Zr₂Ag [I4/mmm, tetragonal] by r2SCAN → resistivity temperature coefficient α at 300 K 0.35 % per K, volume resistivity at 77 K 5.1 μΩ cm, 300 K resistivity of a 8 nm line along the most conductive of the three axes 42 μΩ cm, 300 K current-weighted mean free path of conduction electrons 7.2 nm, τ_Drude (300 K) 12 fs, Wiedemann–Franz estimate of κe at T = 300 K 28 W/(m K)
CrB-type ThPt by r2SCAN → resistivity temperature coefficient α at 300 K 0.34 % per K, volume resistivity at 77 K 3.3 μΩ cm, 300 K resistivity of a 8 nm line along the most conductive of the three axes 25 μΩ cm, 300 K current-weighted mean free path of conduction electrons 9.2 nm, τ_Drude (300 K) 13 fs, Wiedemann–Franz estimate of κe at T = 300 K 50 W/(m K)
NiPdAs [P6̄2m, hexagonal] by r2SCAN → resistivity temperature coefficient α at 300 K 0.35 % per K, volume resistivity at 77 K 7.7 μΩ cm, 300 K resistivity of a 8 nm line along the most conductive of the three axes 53 μΩ cm, 300 K current-weighted mean free path of conduction electrons 3.8 nm, τ_Drude (300 K) 7.8 fs, Wiedemann–Franz estimate of κe at T = 300 K 19 W/(m K)
Hf₂NbTe₂ [I4/mmm, tetragonal] by r2SCAN → resistivity temperature coefficient α at 300 K 0.35 % per K, volume resistivity at 77 K 6.8 μΩ cm, 300 K resistivity of a 8 nm line along the most conductive of the three axes 41 μΩ cm, 300 K current-weighted mean free path of conduction electrons 5.9 nm, τ_Drude (300 K) 10 fs, Wiedemann–Franz estimate of κe at T = 300 K 19 W/(m K)
δ′-dititanium nitride [I4₁/amd, tetragonal] by r2SCAN → resistivity temperature coefficient α at 300 K 0.42 % per K, volume resistivity at 77 K 3.9 μΩ cm, 300 K resistivity of a 8 nm line along the most conductive of the three axes 51 μΩ cm, 300 K current-weighted mean free path of conduction electrons 5.3 nm, τ_Drude (300 K) 13 fs, Wiedemann–Franz estimate of κe at T = 300 K 19 W/(m K)
D024 ZrPd3 [P63/mmc] by r2SCAN → resistivity temperature coefficient α at 300 K 0.36 % per K, volume resistivity at 77 K 2.3 μΩ cm, 300 K resistivity of a 8 nm line along the most conductive of the three axes 51 μΩ cm, 300 K current-weighted mean free path of conduction electrons 30 nm, τ_Drude (300 K) 38 fs, Wiedemann–Franz estimate of κe at T = 300 K 49 W/(m K)
Nb₂Ge [I4/mcm, tetragonal] by r2SCAN → resistivity temperature coefficient α at 300 K 0.36 % per K, volume resistivity at 77 K 10 μΩ cm, 300 K resistivity of a 8 nm line along the most conductive of the three axes 62 μΩ cm, 300 K current-weighted mean free path of conduction electrons 3.1 nm, τ_Drude (300 K) 6.9 fs, Wiedemann–Franz estimate of κe at T = 300 K 11 W/(m K)
Heusler LuCu2In [Fm-3m] by r2SCAN → resistivity temperature coefficient α at 300 K 0.35 % per K, volume resistivity at 77 K 2.8 μΩ cm, 300 K resistivity of a 8 nm line along the most conductive of the three axes 26 μΩ cm, 300 K current-weighted mean free path of conduction electrons 10 nm, τ_Drude (300 K) 12 fs, Wiedemann–Franz estimate of κe at T = 300 K 52 W/(m K)